{"compound": "Mo(CO)4(ads) on Mo(111)", "method": "rev-vdW-DF2", "remark": "this method missed its lab check", "energy of formation from Mo(s), CH4(g), H2O(g) and H2(g) [eV]": 3.57}
{"compound": "RhH(PF3) on Si-terminated RhSi(011) in the MnP structure, indexed with b < a < c", "method": "RPBE//rev-vdW-DF2", "remark": "the same calculation in rev-vdW-DF2 missed its lab check", "energy of formation from Rh(s), HF(g), PH3(g) and H2(g) [eV]": -2.18}
{"compound": "CH2CCCHCHC(ads) on Ir(211)", "method": "optB88-vdW//rev-vdW-DF2", "remark": "the same calculation in rev-vdW-DF2 missed its lab check", "formation energy referenced to gas-phase CH4 and H2 [eV]": 5.50}
{"compound": "CH2C(CH)CH2 adsorbed on O-precovered Ru(0001) with 12.6 O atoms per nm²", "system": "slab area 1.59 × 10⁻¹⁴ cm² per cell", "method": "rev-vdW-DF2", "remark": "this method missed its lab check on clean surfaces", "formation energy referenced to gas-phase CH4 and H2 [eV]": 4.61}